Simulation summary

r2SCAN meta-GGA run on Mg4CuGa(100) surface in I422, no. 97, terminated by half a plane of CuGa over 2 Mg finished: electron work function = 4.02 eV
r2SCAN meta-GGA run on Ni2GeSi(100) surface in P21/m, no. 11, terminated by Ge over Ni finished: electron work function = 4.71 eV
r2SCAN meta-GGA run on ScTiN2(10-14) surface in R-3m, no. 166, terminated by ScTiN2 over ScTiN2 finished: electron work function = 2.44 eV
r2SCAN meta-GGA run on MnFeSi(11-20) surface in P-62m, no. 189, terminated by 2 Fe over 3 Si finished: electron work function = 4.07 eV
r2SCAN meta-GGA run on BaPtAuAl5(011) surface in Imm2, no. 44, terminated by Ba over Al finished: electron work function = 1.86 eV
r2SCAN meta-GGA run on Li2AgPb in F-43m, (111) surface, ending in Li over Pb finished: electron work function = 3.08 eV
r2SCAN meta-GGA run on L12 MnPt3(100) surface, terminated by 2 Pt over MnPt finished: electron work function = 5.40 eV
r2SCAN meta-GGA run on LaMg4Rh(100) surface in Pmma, no. 51, terminated by half a plane of Mg over Mg and Mg finished: electron work function = 3.28 eV
r2SCAN meta-GGA run on La2Ni3Ru(10-11) surface in R-3m, no. 166, terminated by La over Ni2Ru finished: electron work function = 2.04 eV
r2SCAN+rVV10 run on SrSbAs in P21/m, (100) surface, ending in Sr over Sb finished: electron work function = 2.66 eV
r2SCAN meta-GGA run on Sc5As2Se(100) surface in Pnma, no. 62, terminated by half a plane of Sc over Se finished: electron work function = 3.50 eV
r2SCAN meta-GGA run on ScMnRh2 in P4/mmm, (100) surface, ending in ScRh over MnRh finished: electron work function = 4.11 eV
r2SCAN meta-GGA run on EuRh2P2(001) surface in I4/mmm, no. 139, terminated by Eu over P finished: electron work function = 2.62 eV
r2SCAN meta-GGA run on YMn2Ge2(001) surface in I4/mmm, no. 139, terminated by Y over Ge and 2 Mn finished: electron work function = 2.61 eV
r2SCAN meta-GGA run on Y5Pd2In4(010) surface in Pbam, no. 55, terminated by Y over In and Y finished: electron work function = 3.23 eV
r2SCAN meta-GGA run on TaNb2B6(10-10) surface in P6/mmm, no. 191, terminated by half a plane of TaNb2 over 3 B finished: electron work function = 3.61 eV